DFT results

Compound & System & Functional & Remark & Result \\
\hline
polar orthorhombic (Pca21) Hf0.5Zr0.5O2 with Gd on 3.12% of the cation sites, Sc on 3.12% of the cation sites and compensating vacancies on 1.56% of the O sites & stress-free, one quasi-random Hf15Zr15GdScO63 cell, uniform polarization reversal through the tetragonal structure & PBEsol & not checked against measurements & ferroelectric switching barrier 40.2 meV per formula unit; energy of the polarization-reversed state with respect to the starting state, for a fixed dopant arrangement 11.7 meV per formula unit; ½ΔP on switching, c-axis component 49.1 μC/cm2 \\
ZrO₂:(Lu,Ta) in the polar Pca2₁ phase, on 12.5% and 12.5% of cation sites respectively & stress-free, one Zr₂₄Lu₄Ta₄O₆₄ SQS, homogeneous ferroelectric reversal along the tetragonal-mediated path & r2SCAN & not checked against measurements & ferroelectric switching barrier 37.0 meV per formula unit; energy of the polarization-reversed state with respect to the starting state, for a fixed dopant arrangement -1.0 meV per formula unit; ½ΔP on switching, c-axis component 51.1 μC/cm2 \\
polar orthorhombic (Pca21) Hf0.5Zr0.5O2 with Gd on 6.25% of the cation sites and compensating vacancies on 1.56% of the O sites & (111) film at +1% biaxial strain, one quasi-random Hf15Zr15Gd2O63 cell, uniform polarization reversal with oxygen crossing the cation planes, through Pbcm & LDA & not checked against measurements & ferroelectric switching barrier 150.8 meV per formula unit; energy of the polarization-reversed state with respect to the starting state, for a fixed dopant arrangement 0.1 meV per formula unit; ½ΔP on switching, c-axis component 67.4 μC/cm2 \\
polar orthorhombic (Pca21) ZrO2 with Cd on 6.25% of the cation sites and compensating vacancies on 3.12% of the O sites & stress-free, one quasi-random Zr30Cd2O62 cell, lowest unconstrained path found for polarization reversal in 32 formula units & r²SCAN+rVV10 & not checked against measurements & ferroelectric switching barrier 27.6 meV per formula unit \\
polar orthorhombic (Pca21) Hf₀.₅Zr₀.₅O₂ with Y on 6.25% of the cation sites and compensating vacancies on 1.56% of the O sites & (111) thin film, in-plane biaxial strain -2%, one Hf₁₅Zr₁₅Y₂O₆₃ quasirandom supercell, homogeneous ferroelectric switching along the Pbcm path in which O²⁻ penetrates the cation planes & PBEsol & not checked against measurements & ferroelectric switching barrier 136.7 meV per formula unit; energy of the polarization-reversed state with respect to the starting state, for a fixed dopant arrangement 9.4 meV per formula unit; ½ΔP on switching, c-axis component 65.5 μC/cm2 \\
layer-ordered wurtzite GaN with Sc on 16.7% of cation sites, filling one basal plane after the next adjacent one & σ = 0, Ga₄₀Sc₈N₄₈ cell, uniform +P → layered hexagonal → −P switching & LDA & not checked against measurements & ferroelectric switching barrier 350.7 meV per formula unit; energy of the polarization-reversed state with respect to the starting state, for a fixed dopant arrangement 0.1 meV per formula unit \\
Zn and Si co-doped wurtzite AlN (12.5% and 12.5% of cation sites, respectively) & zero stress, single Al₃₆Zn₆Si₆N₄₈ SQS, lowest-energy unconstrained switching path found, 48 f.u. reversed & HSE06 on r²SCAN+rVV10 geometries & not checked against measurements & ferroelectric switching barrier 79.4 meV per formula unit \\
polar orthorhombic (Pca21) ZrO₂ with Mn on 3.12% of the cation sites and compensating vacancies on 1.56% of the O sites & zero stress, single Zr₃₁MnO₆₃ SQS, lowest-energy unconstrained switching path found, 32 f.u. reversed & PBEsol & not checked against measurements & ferroelectric switching barrier 29.8 meV per formula unit \\
wz-AlN with a cation-site B concentration of 4.17% & Al₄₆B₂N₄₈ SQS (one configuration), (0001) film strained biaxially by -1%, homogeneous +P to -P or reverse switching through the layered hexagonal structure & r²SCAN+rVV10 & not checked against measurements & ferroelectric switching barrier 498.8 meV per formula unit; energy of the polarization-reversed state with respect to the starting state, for a fixed dopant arrangement 0.0 meV per formula unit \\
wurtzite AlN in which Mg replaces 8.33% of the cations and O replaces 8.33% of the anions & zero stress, single Al₄₄Mg₄N₄₄O₄ SQS, lowest-energy unconstrained switching path found, 48 f.u. reversed & PBEsol & not checked against measurements & ferroelectric switching barrier 78.7 meV per formula unit \\
ZrO₂:(La,Nb) in the polar Pca2₁ phase, on 6.25% and 6.25% of cation sites respectively & stress-free cell, one SQS of composition Zr₂₈La₂Nb₂O₆₄, uniform +P to -P reversal, polar ↔ spacer layers & r²SCAN+rVV10 & not checked against measurements & ferroelectric switching barrier 26.4 meV per formula unit; energy of the polarization-reversed state with respect to the starting state, for a fixed dopant arrangement -2.9 meV per formula unit; ½ΔP on switching, c-axis component 51.7 μC/cm2 \\
wz-GaN with a cation-site Sc concentration of 25% & Ga₃₆Sc₁₂N₄₈ SQS (one configuration), (0001) film strained biaxially by +1%, homogeneous +P to -P or reverse switching through the layered hexagonal structure & PBEsol & not checked against measurements & ferroelectric switching barrier 310.4 meV per formula unit; energy of the polarization-reversed state with respect to the starting state, for a fixed dopant arrangement 2.0 meV per formula unit \\
wz-Al₀.₆₇Sc₀.₃₃N with a cation-site La concentration of 8.33% & Al₂₈Sc₁₆La₄N₄₈ SQS (one configuration), (0001) film strained biaxially by +2%, homogeneous +P to -P or reverse switching through the layered hexagonal structure & PBEsol & not checked against measurements & ferroelectric switching barrier 155.7 meV per formula unit; energy of the polarization-reversed state with respect to the starting state, for a fixed dopant arrangement 10.6 meV per formula unit; ½ΔP on switching, c-axis component 88.9 μC/cm2 \\
polar orthorhombic (Pca21) HfO2 with Ba on 3.12% of the cation sites and compensating vacancies on 1.56% of the O sites & (001) film at +1% biaxial strain, one quasi-random Hf31BaO63 cell, lowest unconstrained path found for polarization reversal in 32 formula units & r2SCAN & not checked against measurements; the path passes a structure below both polar states & ferroelectric switching barrier 34.5 meV per formula unit \\
polar orthorhombic (Pca21) Hf₀.₅Zr₀.₅O₂ with Ga on 6.25% of the cation sites and compensating vacancies on 1.56% of the O sites & (111) film, 0% biaxial strain, Hf₁₅Zr₁₅Ga₂O₆₃ SQS cell, homogeneous polarization switching via the tetragonal phase & r2SCAN & not checked against measurements; the tetragonal structure is distorted & ferroelectric switching barrier 41.6 meV per formula unit; energy of the polarization-reversed state with respect to the starting state, for a fixed dopant arrangement 33.1 meV per formula unit; ½ΔP on switching, c-axis component 42.3 μC/cm2 \\
Li and Nb co-doped wurtzite GaN (8.33% and 8.33% of cation sites, respectively) & unstressed, one Ga₄₀Li₄Nb₄N₄₈ SQS, uniform polarity inversion across the flat-layer hexagonal state & LDA & not checked against measurements & ferroelectric switching barrier 260.0 meV per formula unit; energy of the polarization-reversed state with respect to the starting state, for a fixed dopant arrangement -6.8 meV per formula unit; ½ΔP on switching, c-axis component 125.2 μC/cm2 \\
wz-Al₀.₇₅Sc₀.₂₅N with a cation-site Ga concentration of 16.7% & unstressed, one Al₂₈Sc₁₂Ga₈N₄₈ SQS, uniform polarity inversion across the flat-layer hexagonal state & r²SCAN+rVV10 & not checked against measurements & ferroelectric switching barrier 166.2 meV per formula unit; energy of the polarization-reversed state with respect to the starting state, for a fixed dopant arrangement 4.8 meV per formula unit \\
polar orthorhombic (Pca21) HfO2 with Ce on 6.25% of the cation sites & (111) film at 0% biaxial strain, one quasi-random Hf30Ce2O64 cell, uniform polarization reversal with oxygen crossing the cation planes, through Pbcm & LDA & not checked against measurements & ferroelectric switching barrier 165.4 meV per formula unit; energy of the polarization-reversed state with respect to the starting state, for a fixed dopant arrangement -0.1 meV per formula unit; ½ΔP on switching, c-axis component 69.1 μC/cm2 \\
polar orthorhombic (Pca21) Hf0.5Zr0.5O2 with Y on 6.25% of the cation sites and F on 3.12% of the anion sites & stress-free, one quasi-random Hf15Zr15Y2O62F2 cell, uniform polarization reversal with the polar and spacer layers swapping roles & PBEsol & not checked against measurements & ferroelectric switching barrier 69.8 meV per formula unit; energy of the polarization-reversed state with respect to the starting state, for a fixed dopant arrangement 36.3 meV per formula unit; ½ΔP on switching, c-axis component 51.4 μC/cm2 \\
wz-ZnO with a cation-site Mg concentration of 50% & (0001) layer, +2% biaxial strain, one quasi-random Zn₂₄Mg₂₄O₄₈ structure, lowest polarization-inversion path found with no constraint on the path, 48 formula units & r2SCAN & not checked against measurements & ferroelectric switching barrier 47.6 meV per formula unit \\
polar orthorhombic (Pca21) Hf0.5Zr0.5O2 with Sc on 6.25% of the cation sites and compensating vacancies on 1.56% of the O sites & (111) film at +2% biaxial strain, one quasi-random Hf15Zr15Sc2O63 cell, uniform polarization reversal through the tetragonal structure & LDA & not checked against measurements & ferroelectric switching barrier 32.0 meV per formula unit; energy of the polarization-reversed state with respect to the starting state, for a fixed dopant arrangement 6.4 meV per formula unit; ½ΔP on switching, c-axis component 48.0 μC/cm2 \\
polar orthorhombic (Pca21) HfO2 with Sc on 12.5% of the cation sites and F on 6.25% of the anion sites & stress-free, one quasi-random Hf28Sc4O60F4 cell, uniform polarization reversal through the tetragonal structure & r²SCAN+rVV10 & not checked against measurements; the tetragonal structure is distorted & ferroelectric switching barrier 86.6 meV per formula unit; energy of the polarization-reversed state with respect to the starting state, for a fixed dopant arrangement 4.6 meV per formula unit; ½ΔP on switching, c-axis component 49.3 μC/cm2 \\
polar orthorhombic (Pca21) ZrO2 with uncompensated vacancies on 1.56% of the O sites & stress-free, Zr32O63 cell, lowest unconstrained path found for polarization reversal in 32 formula units & HSE06 on r²SCAN+rVV10 geometries & not checked against measurements; a path that begins at a vacancy wasn't tried & ferroelectric switching barrier 39.1 meV per formula unit \\
wz-AlN with a cation-site Gd concentration of 33.3% & Al₃₂Gd₁₆N₄₈ SQS (one configuration), (0001) film strained biaxially by 0%, homogeneous +P to -P or reverse switching through the layered hexagonal structure & LDA & not checked against measurements & ferroelectric switching barrier 355.1 meV per formula unit; energy of the polarization-reversed state with respect to the starting state, for a fixed dopant arrangement 2.3 meV per formula unit \\
Pca2₁ Hf₀.₂₅Zr₀.₇₅O₂ with 3.12% Ce on the cation sites & cell relaxed to zero stress, single Zr₂₄Hf₇CeO₆₄ SQS, all units switched together through Pbcm, oxygen penetrating the cation planes & LDA & not checked against measurements & ferroelectric switching barrier 137.6 meV per formula unit; energy of the polarization-reversed state with respect to the starting state, for a fixed dopant arrangement -0.2 meV per formula unit; ½ΔP on switching, c-axis component 67.2 μC/cm2 \\
Pca2₁ HfO₂ with 6.25% Si on the cation sites & (001) layer, 0% biaxial strain, one quasi-random Hf₃₀Si₂O₆₄ structure, lowest polarization-inversion path found with no constraint on the path, 32 formula units & LDA & not checked against measurements; the path passes a structure below both polar states & ferroelectric switching barrier 20.6 meV per formula unit \\
polar orthorhombic (Pca21) ZrO2 with Sr on 3.12% of the cation sites and compensating vacancies on 1.56% of the O sites & (001) film at +2% biaxial strain, one quasi-random Zr31SrO63 cell, uniform polarization reversal with the polar and spacer layers swapping roles & LDA & not checked against measurements & ferroelectric switching barrier 27.0 meV per formula unit; energy of the polarization-reversed state with respect to the starting state, for a fixed dopant arrangement 15.9 meV per formula unit; ½ΔP on switching, c-axis component 45.8 μC/cm2 \\
layer-ordered wurtzite AlN with In on 8.33% of cation sites, filling one basal plane after the next adjacent one & no applied stress, Al₄₄In₄N₄₈ supercell, polarity inversion in 48 f.u. via the lowest-energy unconstrained route found & HSE06 on r²SCAN+rVV10 geometries & not checked against measurements & ferroelectric switching barrier 93.0 meV per formula unit \\
polar orthorhombic (Pca21) ZrO₂ with Cd on 3.12% of the cation sites and compensating vacancies on 1.56% of the O sites & stress-free, one Zr₃₁CdO₆₃ SQS, homogeneous ferroelectric reversal along the tetragonal-mediated path & r2SCAN & not checked against measurements & ferroelectric switching barrier 31.4 meV per formula unit; energy of the polarization-reversed state with respect to the starting state, for a fixed dopant arrangement 9.3 meV per formula unit; ½ΔP on switching, c-axis component 47.4 μC/cm2 \\
wurtzite GaN with Zn on 8.33% of the cation sites and Ti on 8.33% of the cation sites & stress-free, one quasi-random Ga40Zn4Ti4N48 cell, uniform polarization reversal through the layered hexagonal structure & PBEsol & not checked against measurements & ferroelectric switching barrier 353.1 meV per formula unit; energy of the polarization-reversed state with respect to the starting state, for a fixed dopant arrangement 1.3 meV per formula unit; ½ΔP on switching, c-axis component 131.6 μC/cm2 \\
wurtzite AlN with Lu on 16.7% of the cation sites & (0001) film at -2% biaxial strain, one quasi-random Al40Lu8N48 cell, lowest unconstrained path found for polarization reversal in 48 formula units & r²SCAN+rVV10 & not checked against measurements & ferroelectric switching barrier 78.7 meV per formula unit \\
polar orthorhombic (Pca21) Hf₀.₅Zr₀.₅O₂ with Mg on 3.12% of the cation sites and compensating vacancies on 1.56% of the O sites & (111) film, -2% biaxial strain, Zr₁₆Hf₁₅MgO₆₃ SQS cell, homogeneous polarization switching via the tetragonal phase & PBEsol & not checked against measurements; the tetragonal structure is distorted & ferroelectric switching barrier 39.9 meV per formula unit; energy of the polarization-reversed state with respect to the starting state, for a fixed dopant arrangement 12.9 meV per formula unit; ½ΔP on switching, c-axis component 53.1 μC/cm2 \\